First-principles data

We ran rev-vdW-DF2 on the reaction Ru(acac)3* → Ru(CH3C(O)CC(CH3)O)(acac)2* + H* on Ru/Si-terminated CsCl-type RuSi(110) (acac: acetylacetonate) (remark: this method missed its lab check; the barrier may be too low, as DFT didn't follow the whole path) and found that its E_a from the adsorbed reactant is 0.84 eV and its transition-state energy relative to the gas-phase reactant is -0.41 eV.

When *SiHCH3 → *SiCH3 + *H over Ru(0001) is calculated with r²SCAN+rVV10//rev-vdW-DF2 (remark: the same calculation in rev-vdW-DF2 missed its lab check; a bond is so stretched that an adsorbate may be little more than its pieces), the E_a from the adsorbed reactant is 0.18 eV.

When Al(CH3)F2(a) → Al(CH3)F(a) + F(a) on the Al-terminated (100) face of RuAl is calculated with optB88-vdW//rev-vdW-DF2 (remark: the same calculation in rev-vdW-DF2 missed its lab check), the E_a from the adsorbed reactant is 1.03 eV and the transition-state energy relative to the gas-phase reactant is -1.45 eV.

We ran RPBE//rev-vdW-DF2 on the reaction CH2C(C)N* → CH2CC* + N* on Si-terminated hexagonal MoSi2(10-11) and found that its E_a from the adsorbed reactant is 1.50 eV.

We ran r²SCAN+rVV10//rev-vdW-DF2 on the reaction Rh(C2H4)2(acac)* → Rh(CH3C(O)CHC(CH2)O)(C2H4)2* + H* on Rh(211) (acac: acetylacetonate) (remark: the same calculation in rev-vdW-DF2 missed its lab check; the slab's lower magnetic state isn't used) and found that its E_a from the adsorbed reactant is 0.31 eV and its transition-state energy relative to the gas-phase reactant is -3.07 eV.

We ran r²SCAN+rVV10//rev-vdW-DF2 on the cleavage of adsorbed SiH2F2 into adsorbed SiH2F and one F adatom on the Si-terminated (021) face of TiSi2 in the C49 structure (lattice constants ordered a < c < b) (remark: the same calculation in rev-vdW-DF2 missed its lab check) and found that its E_a from the adsorbed reactant is 0.69 eV and its transition-state energy relative to the gas-phase reactant is 0.44 eV.

When the reaction Ti(N(CH3)2)* → Ti* + N(CH3)2* on Si-terminated TiSi(210) (axes b < c < a) is calculated with RPBE//rev-vdW-DF2, the E_a from the adsorbed reactant is 1.04 eV.

When the reaction Ir(EtCp)(chd)* → Ir(cyclo[C(CHCH3)CHCHCHCH])(chd)* + H* on Ir(111) precovered with 7.4 O per nm² (1.61 nm² cell, chd: 1,3-cyclohexadiene) is calculated with r²SCAN+rVV10//rev-vdW-DF2 (remark: the same calculation in rev-vdW-DF2 missed its lab check on clean surfaces' barriers; includes a transfer of charge that depends on the cell, and is probably overstated; an adsorbed state may be short-lived; the barrier may be too high, as the path starts above the reactants' lowest state), the E_a from the adsorbed reactant is 0.86 eV.